DFT results

Formula	Symmetry	System	Theory	Remark	Result	lab value
PtSnTa2Se8	P3m1	point defect v_Se⁰ (site 7 of 8), 36 atoms/cell	DFT-LDA	-	density of states within about 0.4 eV of the Fermi level 0.326 states/eV per atom	-
RhGa4Al	I4/mcm	point defect Si_Al, 1 out of 4	HSE06 hybrid DFT	doubtful	density of states within about 0.4 eV of the Fermi level 0.246 states/eV per atom	-
V2Co2Zn	P4/mbm	(101) facet, film thickness 9.9 Å	MACE-MPA-0 (machine-learned potential)	-	surface energy 2.2 J/m2	-
Ti3MoAl2	P-3m1	(10-10) surface, 11.6 Å film	r²SCAN+rVV10+SOC	-	work function 4.0 eV	-
TaW2Mo3	P4/mmm	point defect Sn_Ta, 1 out of 4	r²SCAN-L	doubtful: it includes the strain energy of another functional's geometry	substitution energy 1.3 eV	-
Re3Fe3AlGa	Fmmm	-	PET-OMat-S (machine-learned potential)	-	elastic Debye temperature 326.0 K	-
Sr2YSbO6	R-3	(11-20) facet, film thickness 11.7 Å	r2SCAN meta-GGA	-	electron affinity 2.9 eV	-
GeGaSbSe	P3m1	-	r²SCAN+D3(BJ)	-	mean electron mass 0.17 m_e	-
β-Nb2C	P-31m	(11-20) surface, 10.8 Å film	r2SCAN meta-GGA	-	surface energy 3.4 J/m2	-
HfW11Mo9C21	P31m	-	r2SCAN meta-GGA	-	density of states within about 0.4 eV of the Fermi level 0.229 states/eV per atom	-
MnFe2Ge3	Cmmm	point defect In_Ge (site 2 of 2), 1 out of 18	BEEF-vdW	doubtful: it includes the strain energy of another functional's geometry	substitution energy 0.7 eV	-
CdHg2S3	Cc	(010) facet, film thickness 18.6 Å	Stillinger-Weber (force field)	-	surface energy 0.8 J/m2	-
Ta3Ga2N	P4_132	-	r2SCAN meta-GGA	-	lattice constant a 6.980 Å	-
ZrZn3	Pm-3m	neutral Zn-on-Zr antisite, 32-atom cell, Zr-rich	MACE-MPA-0 (machine-learned potential)	-	defect formation energy 2.2 eV	-
YSc3Ge8	C222	-	HISS	doubtful: it includes the strain energy of another functional's geometry	energy of mixing from YGe2 and ScGe2 in the I41/amd structure 14.98 meV/atom	-
CsRbK2Pt2Te4	C2	-	r2SCAN meta-GGA	doubtful	mean electron mass 0.47 m_e	-
Pd9Cu2Bi	P4/mmm	point defect v_Pd⁰ (site 2 of 4), 24 atoms/cell	HSE06 hybrid DFT	-	density of states within about 0.4 eV of the Fermi level 0.471 states/eV per atom	-
Y3CuO6	P-1	(110) facet, film thickness 8.6 Å	HSE06 hybrid DFT	-	mean distance to the nearest neighbour 2.012 Å; distance between the film's outermost nuclei 7.598 Å; shortest distance between two atoms 1.822 Å	-
KInSbH	R3m	(11-20) facet, film thickness 11.3 Å	r²SCAN+D3(BJ)	-	electron affinity 2.5 eV	-
Pb8S2TeSe5	I4/mmm	-	MS1	-	hole mass (harmonic mean over directions) 0.129 m_e	-
Sc2Ni2Zn	-	slab model of the (010) surface, approximately 8 Å thick, indexed in the ordered unit cell, with Co on the outermost Ni sites	HSE06 hybrid DFT	-	calculated band gap 0.0 eV	-
WMo3S2Te6	Cm	point defect v_S⁰ (next to 3 Mo), 24-site supercell, all Δμ = 0 relative to the elemental phases	r²SCAN+rVV10	-	defect formation energy 3.8 eV	-
HfRe3S4Te4	R3m	neutral Te-on-Re antisite, 24-atom cell, from the pure elements	TM	doubtful: it includes the strain energy of another functional's geometry	defect formation energy 2.9 eV	-
SrIn5	Cmmm	(100) facet, film thickness 9.4 Å	r²SCAN+SOC	doubtful: it includes the strain energy of another functional's geometry	surface energy 0.5 J/m2	-
Ba2PdAg3Sb4	P-4m2	point defect Cu_Ag (4-fold site), 1 out of 12	N12	-	density of states within about 0.4 eV of the Fermi level 0.425 states/eV per atom	-
Ti2InN MAX phase	-	point defect Se_N, 1 out of 8	r²SCAN+SOC	-	density of states within about 0.4 eV of the Fermi level 0.549 states/eV per atom	-
copper germanium telluride	Cm	-	DFT (PBEsol)	-	elastic Debye temperature 219.5 K	-
Ti2Se3	R-3c	-	r2SCAN meta-GGA	-	lattice constant a 6.397 Å; lattice constant c 17.55 Å; density 5.327 g/cm³; mean distance to the nearest neighbour 2.550 Å; shortest distance between two atoms 2.550 Å	-
GeSi12C3	P1	-	DFT-LDA	-	density of states within about 0.4 eV of the Fermi level 0.118 states/eV per atom	-
BiNbO4	P-1	Cu substituting for Bi (7-fold site), 1 in 4	r²SCAN+rVV10	-	substitution energy 3.1 eV	-
BaPdGe3	I4mm	(100) surface, 9.1 Å film	HSE12s	-	work function 3.7 eV	-
Pt	I4/mmm	(110) surface, 21.3 Å film	r2SCAN meta-GGA	-	work function 5.6 eV	Pt (fcc, Fm-3m): work function 5.35 eV ((110) face)